DFT results

Crystal  Symmetry  System  Theory  Remark  Result
Nb2Re2S7Te  Pm  +0.5% uniaxial strain along [010]  rVV10  -  directionally averaged hole effective mass (harmonic mean) 1.052 m_e; strain energy 0.263 meV per atom; uniaxial stress (tension positive) 0.835 GPa
AgAl3In2Se8  P-4  -  mBJ  -  directionally averaged hole effective mass (harmonic mean) 1.185 m_e; median optical excitation energy 6.151 eV
BiNS<sub>2</sub>F<sub>6</sub>  Cmmm, No. 65  strained +0.75% in shear between [100] and [010]  HSE06+D3  doubtful  directionally averaged hole effective mass (harmonic mean) 1.508 m_e
Mg<sub>3</sub>Zn<sub>3</sub>Se<sub>2</sub>Te<sub>4</sub>  Cm, No. 8  -  DFT-PBEsol  -  directionally averaged hole effective mass (harmonic mean) 0.323 m_e
boron nitride (BN)  P-6m2, No. 187  +1% uniaxial deformation along [1-100]  DFT (LDA)  doubtful  directionally averaged hole effective mass (harmonic mean) 1.333 m_e
CS2  Cmce  at 1 GPa  DFT (LDA)  -  directionally averaged hole effective mass (harmonic mean) 0.798 m_e
BeHgPbSe4  I-4  -  DFT-r2SCAN  -  directionally averaged hole effective mass (harmonic mean) 0.143 m_e; Hill shear modulus 16.46 GPa; isotropic Young's modulus in the Voigt–Reuss–Hill (VRH) scheme 42.83 GPa; elastic constant C<sub>11</sub> 49.18 GPa; elastic constant C<sub>12</sub> 24.01 GPa
magnesium metastannate (MgSnO<sub>3</sub>)  P4mm, No. 99  -  r2SCAN+D3(BJ)  doubtful  directionally averaged hole effective mass (harmonic mean) 2.494 m_e